Task: estimate the r2SCAN+rVV10 result for butylphosphonic acid adsorbed on bare (111) face of platinum (1.07 nm² cell) (remark: its electronic state is in doubt).
Answer: adsorption energy for molecular (undissociated) adsorption, negative if favorable -1.63 eV

Task: estimate the r2SCAN+rVV10 result for MoS2 in P63/mmc (2H polytype, in tension along [2-1-10], other stresses relaxed).
Answer: stored elastic energy at 15% elongation 175.8 meV/atom

Task: estimate the r2SCAN+rVV10 result for polar orthorhombic (Pca21) ZrO2 with Y on 6.25% of the cation sites and compensating vacancies on 1.56% of the O sites (clamped to the polar phase's (001) plane at 0% biaxial strain, in its own lowest orientation, one quasi-random Zr30Y2O63 cell) (remark: not checked against measurements).
Answer: pseudocubic short-axis length 5.076 Å, bpc (apc ≤ bpc ≤ cpc) 5.112 Å and longest pseudocubic lattice parameter 5.281 Å

Q: What does r2SCAN+SOC give for monoclinic Sr2Pt2In intermetallic in C2/c, #15 (r2SCAN structure, axes b < c < a)?
A: The average Fermi velocity is 3.89 ×10⁵ m/s.

Task: estimate the CCSD(T)//PBE0-D3(BJ) result for the gas-phase reaction HfCp(NMe2)3 + H2O → Hf(NMe2)3(OH) + CpH (remark: not checked against measurements).
Answer: reaction enthalpy at 298 K 16.8 kJ mol⁻¹

Task: estimate the r2SCAN+rVV10//rev-vdW-DF2 result for the reaction SiHF3* → SiHF2* + F* on Si-terminated Mo3Si(110) (remark: the same calculation in rev-vdW-DF2 missed its lab check).
Answer: activation energy from the adsorbed reactant 0.90 eV and apparent activation energy relative to the gas-phase reactant -0.02 eV

Q: What does PBE0-D3(BJ)//ωB97X-D3(BJ) give for the gas-phase dissociation GeMe3(iPr) → GeMe3 + iPr (remark: not checked against measurements)?
A: The bond dissociation energy at 0 K is 2.99 eV.

Task: estimate the rev-vdW-DF2 result for adsorbed CH3CHC on Ir(111).
Answer: shortest C-Ir distance (adsorbate C, surface Ir) 2.00 Å, length of the longest C-C bond within the adsorbed species 1.50 Å and d_C–H of the adsorbed species 1.10 Å

Q: What does r2SCAN+rVV10 give for the reaction Cl* + H* → HCl(g) (recombinative desorption) at facing atoms of two dimer rows (Si-Cl and Ge-H) on clean Si(001)-(2×1) apart from the reaction site (2.36 nm² cell) (remark: not checked against measurements; a state with two lone dangling bonds may have a lower, spin-polarized form)?
A: The energy change of reaction, final state = separated products is 2.29 eV, the ΔE(ads. products), pre-desorption reaction energy is 1.91 eV and the ΔE_des of the gaseous product is 0.39 eV.

Task: estimate the RPBE//rev-vdW-DF2 result for cyclo[CH2CH2CH2CH2CH2CH2] adsorbed on Si-terminated hexagonal MoSi2(10-11) (remark: the same calculation in rev-vdW-DF2 missed its lab check).
Answer: energy of adsorption (negative = exothermic) 0.25 eV and formation energy ΔEf with respect to gaseous CH4 and H2 4.96 eV

Q: What does PBE0-D3(BJ)//ωB97X-D3(BJ) give for the gas-phase dissociation VO(OiPr)2 → VO(OiPr) + OiPr (remark: not checked against measurements)?
A: The bond dissociation energy at 0 K is 4.24 eV.

Q: What does transition-state theory on r2SCAN+rVV10 give for the reaction Si-N + HBr → Si-Br + H-N of one molecule with one Si-N bond in hydrogenated amorphous silicon carbonitride (SiCN:H) with 39% H (modelled as Si36N22C28H54) (at one 1.76 Å bond picked for a low transition state, with the attacked Si bonded to 1 H, 1 N and 2 C, and the leaving N to 3 Si at angles of 112° and 128° to the bond) (remark: not checked against measurements; the glass is a bond-switching model; may be several orders of magnitude too high; rough, as the saddle's unstable mode wasn't resolved; a higher saddle may lie on the way; no tunnelling or back reaction)?
A: The common logarithm of the rate per bond in s⁻¹ at sorption equilibrium with 1 bar of gas at 25 °C is -0.9.

Q: What does transition-state theory on HSE06-D3(BJ)//r2SCAN+rVV10 give for the ligand transfer O* + COCl2 → O-COCl* + Cl*, which hands Cl to a top Ga atom (originally bonded to 3 O) on pristine β-Ga2O3(010) (1.37 nm² cell) (remark: not checked against measurements; the surface is metastable, as it has a lower form)?
A: The log10 k (k in s⁻¹) at 150 °C, starting from the adsorbed state is 8.4, the log10 k (k in s⁻¹) at 250 °C, starting from the adsorbed state is 9.1 and the log10 k (k in s⁻¹) at 350 °C, starting from the adsorbed state is 9.6.

Task: estimate the LAK on r2SCAN geometries result for an In atom (bonded to 5 O; 3.77 Å from the defect) at interstitial H (charge -1; as H on metal; nearest metals In at 1.8 Å, In at 1.9 Å, Zn at 2.9 Å, In at 3.0 Å and Zn at 3.4 Å) in amorphous In-Zn oxide (In:Zn = 2:1) (remark: such values missed their lab check, which had only other elements; a learned potential made the glass; usually not the lowest form at this charge).
Answer: indium-115 quadrupolar coupling C_Q 246 MHz

Q: What does r2SCAN give for Ni at the Σ3 (111)[1-10] symmetric tilt grain boundary in bcc W (interstitial, 2.87 solute atoms per nm²)?
A: The shortest nickel-tungsten distance is 2.30 Å, the net atomic charge of the Ni solute from Bader analysis is -0.70 e and the grain boundary expansion relative to the clean boundary, measured along the boundary normal is 0.28 Å.

Task: estimate the r2SCAN result for a Ga atom (bonded to 4 O; 2.98 Å from the defect) at interstitial H (charge +1; as a hydroxyl; nearest metals Zn at 2.4 Å, Zn at 2.6 Å, In at 2.7 Å, Ga at 3.0 Å and In at 3.0 Å) in amorphous InGaZnO4 generated with a cooling rate of 270 K/ps (remark: such values missed their lab check; a learned potential made the glass; includes a lasting rearrangement of the glass).
Answer: nuclear quadrupole coupling constant C_Q of ⁷¹Ga -22.3 MHz and EFG asymmetry parameter η 0.56